DFT results

Y4Cu4O4SeS3 [I4mm] was studied in MACE-MPA-0+D3(BJ) (machine-learned potential), where its incompressibility equals 80 GPa.
Within GGA-PBEsol, Ti4CO5 [C2/m] is found to have an incompressibility of 148 GPa.